Calculated properties

AuBa6PdPt2 in R3, #146 by DFT (r2SCAN) -> near-Fermi-level density of states (DOS, window half-width ≈ 0.4 eV) 0.601 states/eV per atom
AuIn4IrSr2 in Amm2, #38, (010) surface, slab thickness = 11.2 Å by HISS -> near-Fermi-level density of states (DOS, window half-width ≈ 0.2 eV) 0.517 states/eV per atom
rocksalt AsIn by hybrid DFT (HSE06) -> near-Fermi-level density of states (DOS, window half-width ≈ 0.4 eV) 0.492 states/eV per atom
Be2CsI5 in C2, #5, neutral point defect v_I (site 2 of 3), supercell size: 32 atoms by DFT (PBEsol) (remark: doubtful) -> maximum local spin moment 0.302 Bohr magnetons